Formula  Case  Theory  Remark  E_seg at the most stable site (reference: most stable site in bulk Mo, negative = bound) [eV]
O at the coherent Σ3 (112)[1-10] twin STGB of Mo (bcc)  1.37 solute atoms per nm²  DFT (PBEsol)  the same calculation in r2SCAN missed its lab check  -1.52